Calculated properties

| compound | space group | functional | crystallographic density D$_x$ [g/cc] |
|---|---|---|---|
| orthorhombic SrMnTc$_2$O$_6$ | Pmc2$_1$ | r2SCAN+U | 6.21 |